DFT results

According to r2SCAN meta-GGA, ThTi6N2 (space group P21212) (no spin) has a volume of 15.6 Å³/atom.